Computed values

| compound | symmetry | case | method | remark | result |
|---|---|---|---|---|---|
| quartz (silica) | #154 | Mg dopant on a Si site paired with a Mg dopant on a Si site, charge -1, spin 1/2, about C1 symmetry, nucleus: Mg with 4 O at 1.83 to 2.25 Å, part of the defect, 2.25 Å from the atom with the most spin | hybrid DFT (HSE06) | - | CQ(²⁵Mg) 19.1 MHz; quadrupolar asymmetry parameter ηQ 0.76; atomic spin population (Voronoi partitioning) -0.003 electrons; spin-up minus spin-down s occupation in the atom's PAW sphere -0.001 electrons; p-projected spin magnetization within the atom's PAW sphere -0.001 electrons |
| initially bare Al(100), after adsorbing 12.6 I per nm² | - | removal of one surface atom as AlI2(g), 1.27 nm² cell | RPBE//r2SCAN+rVV10 | not checked against measurements; a lower structure may exist; a rebuilt layer, which a real surface needn't reach; an upper bound | lowest-energy removal cost among the sites examined, any ligands taken off the surface 0.04 eV |
| La-doped polar orthorhombic Hf0.5Zr0.5O2 (Pca2₁) with La on 12.5% of cation sites and charge-compensating vacancies on 3.12% of O sites | - | epitaxially strained to the (001) plane of the polar phase at +2% biaxial strain, in its own lowest-energy orientation, single Hf14Zr14La4O62 SQS | r2SCAN+rVV10 | the best-oriented polar phase is strongly distorted | volume/cation 35.58 Å³; mean in-plane stress (tensile positive) 4.9 GPa |
| interstitial N at the coincidence interface of NiAl(110) with N-terminated wurtzite AlN(000-1) | - | Γ = 1/0.93 atoms/nm², 8:11 interface supercell, twisted by 12.4°, AlN lattice strained 3.7% and -2.7% | RPBE | the same calculation in r2SCAN missed its lab check; an idealized interface, with no sites tried inside the AlN; on the faces it's nearly two separate defects; the conductor would break within itself first; includes a transfer of charge that parted faces wouldn't have | Rice-Wang change in work of separation per solute atom, solute on the AlN fracture surface (negative if embrittling) -0.41 eV |
| organosilicate glass (SiCOH) with CH3/Si = 1 (Si22C22O33H66 model) | - | reaction Si-CH3 + HBr → Si-Br + CH4 of one molecule with one Si-CH3 bond, site selected as typical, Si–C distance 1.84 Å, first shell of 3 O and 1 C for the attacked Si, 3 H and 1 Si for the leaving C, Si–C–neighbor angles 109°, 112°, 112° | transition-state theory on r2SCAN+rVV10 | not checked against measurements; the glass is a bond-switching model; no tunnelling or back reaction | log10 of the frequency factor in s⁻¹ at 900 °C, zero-point term included 12.5 |
| GaN (gallium nitride) | - | missing Ga atom paired with an Al dopant on a Ga site, μ_tot(q = -1) = 2 μB, μ_tot(q = -2) = 1 μB | DD-r2SCAN | such barriers missed their lab check, and real ones can be far lower | Marcus barrier for electron capture in charge state -1 0.39 eV; Marcus hole-capture barrier, q = -2 0.89 eV |
| layered hexagonal AlN co-doped with 16.7 cat% Zn and 16.7 cat% Si, held flat | - | epitaxially strained to the (0001) plane of the wurtzite phase at +3% biaxial strain, single Al32Zn8Si8N48 SQS | DFT (r2SCAN) | not checked against measurements | relative energy with respect to the wurtzite film 328.3 meV per formula unit |
| amorphous In-Ga-Zn oxide (In:Ga:Zn = 1:4:1) | - | O atom (bonded to 1 In, 1 Ga and 1 Zn; 3.89 Å from the defect) at an O vacancy holding one H (charge -1; as H on metal; the missing O was bonded to 1 In, 1 Ga and 2 Zn; nearest metals Zn at 1.9 Å, Zn at 2.0 Å, Ga at 2.2 Å, In at 2.2 Å and Ga at 3.4 Å) | DFT (r2SCAN) | not checked against measurements; a learned potential made the glass; metals trap two of the electrons, and in HSE06 such forms are almost never as stable as charge +1; includes a lasting rearrangement of the glass; without the cell's charged background, about 0.2 eV higher per unit of positive charge; with the core hole its sign may differ | O 1s binding energy shift without final-state effects, relative to the O average in the defect-free film -0.57 eV; initial-state O 1s core-level shift (CLS) from the same atom's binding energy in the pristine structure -0.19 eV |
| amorphous Ga-Zn oxide (Ga:Zn = 1:2) | - | Ga atom (bonded to 5 O; 3.85 Å from the defect) at an O vacancy (charge 0; the missing O was bonded to 2 Ga and 1 Zn; nearest metals Zn at 1.5 Å, Ga at 1.9 Å, Ga at 2.4 Å, Zn at 3.2 Å and Zn at 3.4 Å) | LAK on r2SCAN geometries | such values missed their lab check; a learned potential made the glass | C_Q (e²qQ/h) of ⁷¹Ga -15.6 MHz |
| (001)-oriented monoclinic HfO2 on amorphous SiO2 | - | Si atom (bonded to 3 O at 1.62 to 1.64 Å and 1 Si at 2.32 Å; 1.4 Å from the defect's centre; 6.7 Å into the amorphous SiO2 from the other interface) at an O vacancy (charge 0; 6.2 Å into the amorphous SiO2 from the interface) in a stack | PBEsol ΔSCF on HSE06 geometries | atoms' shifts narrowly missed their lab check; one small model of the interface; the frozen core made Si's shifts 12% too large in test molecules | ΔEB(Si 2p) relative to the same atom in the defect-free system -0.70 eV; Si 2p initial-state shift referenced to the same atom without the defect -0.32 eV; final-state term of ΔEB(Si 2p) relative to the same atom in the defect-free model -0.38 eV |
| MoO2Cl2 adsorbed on the bare (111) facet of Ag | - | molecular adsorbate, areal density 0.87 nm⁻² | vdW-DF2 | the same calculation in r2SCAN+rVV10 missed its lab check | E_slab+ads − E_slab − E_ads,free -0.51 eV |
| reaction AlH3(N(CH3)3)* → AlH3* + N(CH3)3* on Al-terminated θ-CuAl2(001) precovered with 0.5 iPr-amd per nm² | - | 1.83 nm² cell, iPr-amd: N,N'-diisopropylacetamidinate | harmonic transition-state theory on r2SCAN+rVV10//rev-vdW-DF2 | the same calculation in rev-vdW-DF2 missed its lab check on clean surfaces' barriers; only an estimate, as no saddle converged; may be too fast, as any rise to the separated fragments isn't counted | decadic logarithm of the forward rate coefficient in s⁻¹ at 200 °C 4.9; decadic logarithm of the forward rate coefficient in s⁻¹ at 300 °C 6.4; decadic logarithm of the forward rate coefficient in s⁻¹ at 400 °C 7.5; log₁₀ of the reaction probability per gas-surface collision at 300 °C, without blocking by the layer 0.0 |